Simulation summary

tungsten molybdenum telluride WMoTe4 in P-3m1, antimony substituting for tellurium (SbTe) (site 3 of 4), 1 out of 24; MACE-MPA-0 (machine-learned potential) (remark: doubtful: it includes the strain energy of another functional's geometry); substitution energy E_sub 1.1 eV
InB2PAs2 in P3m1, Zn substituting for B (next to 4 As), 1 in 8; PET-OMAD-S (machine-learned potential); substitution energy E_sub -0.1 eV
ferroelectric orthorhombic ZrO2, sulfur substituting for oxygen (SO) (3-fold site), 1 out of 16; SevenNet-0 (machine-learned potential); substitution energy E_sub 4.4 eV
GaAl2N3 in P2, O substituting for N (next to 2 Al and 2 Ga), 1 in 12; PBEsol+D3 (remark: doubtful: it includes the strain energy of another functional's geometry); substitution energy E_sub -0.3 eV
SnGe2SeTe2 in Cm, gallium substituting for germanium (GaGe) (site 1 of 2), 1 out of 8; DFT-LDA (remark: doubtful: it includes the strain energy of another functional's geometry); substitution energy E_sub -0.3 eV
potassium cadmium antimonide KCdSb in P4/nmm, germanium substituting for antimony (GeSb), 1 out of 8; TPSS (remark: doubtful: it includes the strain energy of another functional's geometry); substitution energy E_sub 1.0 eV
cesium tin sulfide Cs4SnS4 in P-43m, chlorine substituting for sulfur (ClS), 1 out of 16; GGA-PBE; substitution energy E_sub -0.9 eV
Zr2TiSnN4Cl4 in Fmm2, Hf substituting for Zr, 1 in 6; PBE+D3(BJ) (remark: doubtful); substitution energy E_sub -0.1 eV
indium aluminum nitride InAlN2 in Cm, oxygen substituting for nitrogen (ON) (site 4 of 6), 1 out of 18; GGA-PBEsol; substitution energy E_sub -1.7 eV
B12AsP in R3m, carbon substituting for boron (CB) (site 1 of 4), 1 out of 48; r²SCAN; substitution energy E_sub 3.1 eV
molybdenum indium arsenide Mo6InAs in Pm-3, silicon substituting for indium (SiIn), 1 out of 4; r2SCAN+SOC; substitution energy E_sub -1.9 eV
YScSi2O7 in C2, aluminum substituting for silicon (AlSi), 1 out of 6; r²SCAN; substitution energy E_sub 2.7 eV